H interstitial in amorphous In-Ga-Zn-O (In:Ga:Zn = 10:1:1), mean over sites; HSE06 hybrid DFT (remark: a learned potential made the glass; not checked against measurements; some of its traps are shallow in r2SCAN, and may ionise in a larger cell); total energy of the O–H configuration with two electrons trapped nearby minus that of the hydride, both at charge -1 -0.32 eV